{"formula": "Si(111) surface with its remaining dangling bonds terminated by H", "case": "reaction SiH3CH3(g) → SiH3* + CH3* (dissociative adsorption) at two neighbouring top atoms (bare Si and bare Si), periodic surface cell, 1.15 nm²", "xc": "transition-state theory on r2SCAN+rVV10", "remark": "this method missed its lab check on barriers", "log10 of the gas-surface reaction rate in s⁻¹ per free site at a reactant gas pressure of 1 Torr and 400 °C": -3.6, "log10 of the gas-surface reaction rate in s⁻¹ per free site at a reactant gas pressure of 1 Torr and 600 °C": -2.3, "log10 of the gas-surface reaction rate in s⁻¹ per free site at a reactant gas pressure of 1 Torr and 800 °C": -1.5, "log10 of the gas-surface reaction rate in s⁻¹ per free site at a reactant gas pressure of 1 Torr and 1000 °C": -0.9, "log10(k/s⁻¹) from the adsorbed state at 400 °C": 4.6, "log10(k/s⁻¹) from the adsorbed state at 600 °C": 6.2}
{"formula": "clean Si(001)-(2×1)", "case": "reaction SiHCl3(g) → SiCl3* + H* (dissociative adsorption; SiCl3 goes to the Ge atom and H to the Si atom) at neighbouring atoms of two dimers in one row (bare Si and bare Ge), periodic surface cell, 2.36 nm²", "xc": "transition-state theory on RPBE//r2SCAN+rVV10", "remark": "r2SCAN+rVV10 missed its lab check on barriers; the path was followed in a higher electronic state", "log10 of the gas-surface reaction rate in s⁻¹ per free site at a reactant gas pressure of 1 Torr and 400 °C": -4.3, "log10 of the gas-surface reaction rate in s⁻¹ per free site at a reactant gas pressure of 1 Torr and 600 °C": -3.0, "log10 of the gas-surface reaction rate in s⁻¹ per free site at a reactant gas pressure of 1 Torr and 800 °C": -2.1, "log10 of the gas-surface reaction rate in s⁻¹ per free site at a reactant gas pressure of 1 Torr and 1000 °C": -1.5}
{"formula": "(101) surface of α-cristobalite SiO2 with 4.9 F/nm²", "case": "ligand transfer F* + HCl → Cl* + HF, which hands Cl to a top Si atom (originally bonded to 3 O and 1 F), 1.63 nm^2 surface supercell", "xc": "transition-state theory on HSE06-D3(BJ)//r2SCAN+rVV10", "remark": "r2SCAN+rVV10 missed its lab check on barriers", "log10 of the rate of passing over the activation barrier in s⁻¹ per available site, gas reactant at 1 Torr, 150 °C": -16.6, "log10 of the rate of passing over the activation barrier in s⁻¹ per available site, gas reactant at 1 Torr, 250 °C": -12.9, "log10 of the rate of passing over the activation barrier in s⁻¹ per available site, gas reactant at 1 Torr, 350 °C": -10.4, "log10(k/s⁻¹) from the adsorbed state at 150 °C": -10.2, "log10(k/s⁻¹) from the adsorbed state at 250 °C": -6.2, "log10(k/s⁻¹) from the adsorbed state at 350 °C": -3.4}
{"formula": "otherwise H-covered 4H-SiC(000-1) with bilayer steps", "case": "reaction AlCl3(g) → AlCl2* + Cl* (dissociative adsorption; AlCl2 goes to the Si atom and Cl to the C atom) at an atom of a step's edge and a top atom bonded to it (bare Si and bare C), 2.62 nm² cell", "xc": "transition-state theory on RPBE//r2SCAN+rVV10", "remark": "r2SCAN+rVV10 missed its lab check on barriers", "log10 of the gas-surface reaction rate in s⁻¹ per free site at a reactant gas pressure of 1 Torr and 1100 °C": 0.0, "log10 of the gas-surface reaction rate in s⁻¹ per free site at a reactant gas pressure of 1 Torr and 1350 °C": 0.4, "log10 of the gas-surface reaction rate in s⁻¹ per free site at a reactant gas pressure of 1 Torr and 1600 °C": 0.8, "log10(k/s⁻¹) from the adsorbed state at 1100 °C": 4.2, "log10(k/s⁻¹) from the adsorbed state at 1350 °C": 5.7, "log10(k/s⁻¹) from the adsorbed state at 1600 °C": 6.8}
{"formula": "F-terminated m-HfO2(-111) (18.3 F nm⁻²)", "case": "ligand transfer F* + BCl3 → Cl* + BFCl2, which hands Cl to a top Hf atom (originally bonded to 5 F and 3 O; already with 2 Cl in place of as many F; already 2.8 Å from its original site), 1.31 nm^2 surface supercell", "xc": "transition-state theory on rev-vdW-DF2//r2SCAN+rVV10", "remark": "r2SCAN+rVV10 missed its lab check on barriers; a higher saddle may lie on the way; other bonds change too; the products lie above the transition state; the saddle covers only a later part of the step; the starting surface has a lower form; the surface is metastable, as it has a lower form", "log10 of the rate of passing over the activation barrier in s⁻¹ per available site, gas reactant at 1 Torr, 150 °C": 3.9, "log10 of the rate of passing over the activation barrier in s⁻¹ per available site, gas reactant at 1 Torr, 250 °C": 3.4, "log10 of the rate of passing over the activation barrier in s⁻¹ per available site, gas reactant at 1 Torr, 350 °C": 3.0, "log10(k/s⁻¹) from the adsorbed state at 150 °C": 11.4, "log10(k/s⁻¹) from the adsorbed state at 250 °C": 11.7, "log10(k/s⁻¹) from the adsorbed state at 350 °C": 11.9}
{"formula": "Ge(110) surface with its remaining dangling bonds terminated by H", "case": "reaction Si2H6(g) → Si2H5* + H* (dissociative adsorption) at two bonded surface atoms (bare Ge and bare Ge), periodic surface cell, 1.36 nm²", "xc": "transition-state theory on r2SCAN+rVV10", "remark": "this method missed its lab check on barriers", "log10 of the gas-surface reaction rate in s⁻¹ per free site at a reactant gas pressure of 1 Torr and 300 °C": -0.9, "log10 of the gas-surface reaction rate in s⁻¹ per free site at a reactant gas pressure of 1 Torr and 400 °C": -0.5, "log10 of the gas-surface reaction rate in s⁻¹ per free site at a reactant gas pressure of 1 Torr and 500 °C": -0.2, "log10(k/s⁻¹) from the adsorbed state at 300 °C": 6.2, "log10(k/s⁻¹) from the adsorbed state at 400 °C": 7.1, "log10(k/s⁻¹) from the adsorbed state at 500 °C": 7.7}
{"formula": "β-Si3N4(0001) passivated by 6.0 NH2 and 6.0 NH per nm²", "case": "etch step (*N)2(*NH)Si(NH2) + HF(g) → (*N)2SiF(NH2)···*NH2 (HF adding across the Si-N back bond (to *NH), with a neighbouring group of the surface as the proton's relay), 1.50 nm^2 surface supercell", "xc": "transition-state theory on r2SCAN+rVV10", "remark": "this method missed its lab check on barriers", "log10 of the rate of passing over the activation barrier in s⁻¹ per available site, gas reactant at 1 Torr, 250 °C": -3.5, "log10 of the rate of passing over the activation barrier in s⁻¹ per available site, gas reactant at 1 Torr, 600 °C": -1.2, "log10(k/s⁻¹) from the adsorbed state at 25 °C": -10.4, "log10(k/s⁻¹) from the adsorbed state at 250 °C": -0.7, "log10(k/s⁻¹) from the adsorbed state at 600 °C": 4.5}